| compound | space group | theory | remark | formation enthalpy [eV per atom] |
|---|---|---|---|---|
| Ni2LaGe2 | I4/mmm | LAK | doubtful: it includes the strain energy of another functional's geometry | -0.63 |